According to SevenNet-0 (machine-learned potential), InGa3Al2As5N (Cm) has a frequency of the highest optical mode at Γ in the computed cell of 413.4 1/cm and a ΔH_mix relative to InGa₃Al₂N₆ (Cm) and InGa₃Al₂As₆ (Cm) of 172.3 meV/atom.
According to SevenNet-l3i5 (machine-learned potential), CuAu-ordered Ga₂AsP (No. 115) has a frequency of the highest optical mode at Γ in the computed cell of 318.6 1/cm and a ΔH_mix relative to GaAs (F4̄3m) and GaP (F4̄3m) of 0.048 meV/atom.
At the rigid-ion Morse (force field) level, nickel(II) orthosilicate spinel shows a frequency of the highest optical mode at Γ in the computed cell of 891.9 1/cm.
According to PBEsol, In₂AlGaP₄ (No. 6) has a frequency of the highest optical mode at Γ in the computed cell of 426.5 1/cm and a ΔH_mix relative to InAlP₂ (Pmn21) and InGaP₂ (Pmn21) of 0.962 meV/atom.
At the PBEsol level, Cs₈N₂BrCl (No. 216) shows a frequency of the highest optical mode at Γ in the computed cell of 220.6 1/cm.
At the PET-OMat-S (machine-learned potential) level, Ga4Sb3P (P-43m) shows a frequency of the highest optical mode at Γ in the computed cell of 289.0 1/cm.
According to r2SCAN, cubic aluminium antimonide has a frequency of the highest optical mode at Γ in the computed cell of 343.2 1/cm.
According to MACE-MPA-0 (machine-learned potential), Bi₂TiAlO₆ (No. 107) (remark: doubtful: it relaxed to a cell whose proportions differ from the given one's by over 8%) has a frequency of the highest optical mode at Γ in the computed cell of 665.6 1/cm and a ΔH_mix relative to BiAlO₃ (P4mm) and BiTiO₃ (P4mm) of -5.444 meV/atom.
According to PBE, BST 50/50 (No. 160) has a frequency of the highest optical mode at Γ in the computed cell of 770.1 1/cm.
At the PBE level, Hf₃TiO₈ (No. 121) shows a frequency of the highest optical mode at Γ in the computed cell of 727.1 1/cm.
According to PET-MAD-S 1.6 (machine-learned potential), a two-dimensional structure of HfZrSe₆ has a frequency of the highest optical mode at Γ in the computed cell of 305.9 1/cm and an alloy formation energy referenced to the corresponding ZrSe₃ and HfSe₃ sheets of 0.634 meV/atom.
At the MACE-MPA-0 (machine-learned potential) level, Al₃InAs₄ (No. 215) shows a frequency of the highest optical mode at Γ in the computed cell of 327.3 1/cm.
At the optB88-vdW level, CdHgTe₂ (No. 115) shows a frequency of the highest optical mode at Γ in the computed cell of 137.0 1/cm and a ΔH_mix relative to CdTe (F4̄3m) and HgTe (F4̄3m) of 3.936 meV/atom.
According to PBE, AlGa₅As₆ (No. 157) has a frequency of the highest optical mode at Γ in the computed cell of 334.8 1/cm and a ΔH_mix relative to GaAs (P63mc) and AlAs (P63mc) of 1.746 meV/atom.
According to PBEsol, PbSnSTe (No. 8) has a frequency of the highest optical mode at Γ in the computed cell of 162.9 1/cm.
According to MACE-MPA-0 (machine-learned potential), Ag₂Ga₂Se₃S (No. 5) has a frequency of the highest optical mode at Γ in the computed cell of 298.2 1/cm and a ΔH_mix relative to AgGaS₂ (I4̄2d) and AgGaSe₂ (I4̄2d) of 5.718 meV/atom.